Simulation summary

r2SCAN+rVV10//rev-vdW-DF2 predicts that SiH3Cl* ⟶ SiH2Cl* + H* on a 6.3 nm⁻² Cl-precovered, Si-terminated PtSi(011) surface (b < a < c) (1.58 nm² cell) (remark: the same calculation in rev-vdW-DF2 missed its lab check on clean surfaces' barriers; the clean surface was searched harder than the layer; it binds differently on the clean surface) has an energy of the transition state less that on the clean surface, both relative to the gas of 0.49 eV.
DFT (r2SCAN) gives a Ga atom (bonded to 4 O; 3.57 Å from the defect) at an O vacancy holding one H (charge -1; as H on metal; the missing O was bonded to 3 In; nearest metals In at 1.7 Å, In at 1.8 Å, In at 2.2 Å, Zn at 3.1 Å and In at 3.2 Å) in glassy InGaZnO4 (remark: not checked against measurements; a learned potential made the glass; it may ionize in a larger cell; metals trap two of the electrons, and in HSE06 such forms are almost never as stable as charge +1; without the cell's charged background, about 0.2 eV higher per unit of positive charge; with the core hole its sign may differ) an initial-state Ga 1s binding-energy shift (relative to its element's mean in the defect-free film) of -0.18 eV and an initial-state Ga 1s binding-energy shift (relative to the same atom without the defect) of -0.22 eV.
RPBE on rescaled r2SCAN geometries gives a freestanding [10-10]-oriented nanowire, 0.82 nm in diameter, of TaSi2 (space group P6222) (30 atoms per repeat, as Ta10Si20) (remark: this method missed its lab check on elements' work functions) a work function of 4.12 eV.
rev-vdW-DF2//r2SCAN+rVV10 gives the reaction O-H* + Ni(iPr-amd)2 → O-Ni(iPr-amd)* + HiPr-amd (first ligand exchange; iPr-amd = N,N'-diisopropylacetamidinato) on OH-terminated α-cristobalite SiO2(101), 4.9 single SiOH/nm² (1.63 nm² cell) (remark: r2SCAN+rVV10 missed its lab check on barriers; a spin crossing wasn't calculated; the path was followed in a higher electronic state; the saddle covers only part of the step) an activation barrier (from the adsorbed state) of 0.48 eV, a transition-state energy (relative to the separated reactants) of -1.43 eV, a reverse barrier (from the adsorbed products) of -0.08 eV and an overall barrier (largest rise from any state to a later one, desorption included) of 1.43 eV.
r2SCAN+rVV10 gives the band of the bend of NH bonded to N and two Ru (the higher in wavenumber of 2 such; one mode per cell) at the reacting site after the step N2H4 → NHNH2* + H* (N2H4 dissociates at a bond to H) on Ru(0001) (clean) (1.0 nm² cell) (remark: not checked against measurements; the product may have lower forms) an infrared intensity (per cell, field normal to the surface) of 0.0 km/mol.
transition-state theory on r2SCAN+rVV10 with PBEsol's prefactor gives one Mg adatom at the A step of Ti(0001), the step with a square microfacet (remark: this method missed its lab check on barriers) a rate per path of hopping on the terrace (25 °C) of 1.2e+08 s⁻¹, a rate per path of hopping on the terrace (100 °C) of 9.4e+08 s⁻¹, a rate per path of hopping on the terrace (250 °C) of 9.8e+09 s⁻¹ and a rate per path of hopping on the terrace (400 °C) of 3.6e+10 s⁻¹.
RPBE//rev-vdW-DF2 gives SiH3CH3 adsorbed on Si-terminated NbSi2(10-12) precovered with 6.5 Br per nm² (1.53 nm² cell) (remark: the same calculation in rev-vdW-DF2 missed its lab check on clean surfaces; the surface itself rearranges; an adsorbed state may be short-lived; it binds differently on the clean surface) a change in adsorption energy from the clean surface (positive if weaker) of 0.29 eV.
PBEsol on HSE06 geometries predicts that a cadmium-for-germanium substitution (CdGe) in rutile GeO2 (space group P42/mnm) (charge 0, spin 1, about D2h symmetry, nucleus: Ge with 6 O at 1.84 to 1.93 Å, 2.94 Å from the atom with the most spin, mean of 2 alike) (remark: not a gapped ground state in this method) has a quadrupole coupling eQVzz/h of ⁷³Ge of -25.7 MHz and a net spin on the atom (in its Voronoi cell) of -0.001 electrons.
hybrid DFT (HSE06) gives interstitial F near the interface of amorphous HfO2 on amorphous InGaZn4O7 (0.0 Å into the amorphous InGaZn4O7 from interface 1, bonded to 2 Hf + 1 Zn at charge -1) (remark: one site in one model) a net spin moment (charge state -1) of 0.00 μB, a length of the F atom's shortest bond, to Zn (charge state -1) of 1.984 Å and an intrinsic atomic orbital (IAO) charge of the F atom (charge state -1) of -0.61 e.
HISS gives a regular Si-Si bond with added OH near the interface of SiO2 on Si0.75Ge0.25(001) strained to Si (1.6 Å into the Si0.75Ge0.25 from interface 1) (remark: one site in one model; a metastable level in HSE06; a lower structure may be missing; its depth differs with its charge; the same calculation in HSE06 missed its lab check) a transition level above valence band of Si0.75Ge0.25 (0/-1) of 0.81 eV.
ωB97M-V/SMD//B3LYP-D4 gives H3PO4-assisted H2O cleavage in water of the Si-O bond of the SiGe-oxide cluster model SiF3-OGe(OH)3 (3 further explicit waters, etchant at 1 mol/L, associative path) (remark: this method missed its lab check) a Gibbs energy of the fifth intermediate relative to the separated reactants (adduct, 25 °C) of 27.5 kJ/mol.
DD-r2SCAN predicts that Al on Si's site next to Si on C's site in 4H-SiC (space group P63mc) (on the quasi-cubic site of C and the quasi-cubic site of Si, net spin 0 μB at charge +1 and 1 μB at charge 0) (remark: such values missed their lab check) has a relaxation energy (charge +1, from the geometry of charge 0) of 0.45 eV, a Huang Rhys factor (charge +1, from the geometry of charge 0) of 11, an effective phonon energy (charge +1, along the +1/0 configuration coordinate) of 36 meV, a relaxation energy (charge 0, from the geometry of charge +1) of 0.49 eV, a Huang Rhys factor (charge 0, from the geometry of charge +1) of 12 and an effective phonon energy (charge 0, along the +1/0 configuration coordinate) of 36 meV.
r2SCAN+rVV10//rev-vdW-DF2 gives the surface step CHCHCHC* + O* → CCHCHC* + OH* on the (100) face of iridium (remark: the same calculation in rev-vdW-DF2 missed its lab check) an activation barrier from the separately adsorbed reactants of 0.75 eV.
HISS predicts that a regular Si-Si bond with added H and F near the interface of Si4O5N2 on Si(001) (1.0 Å into the Si from interface 1) (remark: one site in one model; one charge is only metastable; its rebonding leaves an atom further out short of a bond; the defect moves or rebonds away from this site; the same calculation in HSE06 missed its lab check) has a transition level above valence band of Si (+1/0) of -0.47 eV.
RPBE predicts that OH on an otherwise clean Nb(110) surface (coverage 0.81 per nm², intact) has a shortest bond from adsorbate O to surface Nb of 2.24 Å.
PBE0-D3(BJ)//ωB97X-D3(BJ) predicts that the gas-phase protolysis Ni(CH2CHCH2)Cp + CH3CH2OH → Ni(CH2CHCH2)(CH3CH2O) + CpH (remark: the same calculation in ωB97M-V missed its lab check on activation energies; the saddle lies below the separated products) has an activation enthalpy at 298 K (from separated reactants, singlet path) of 72.8 kJ/mol.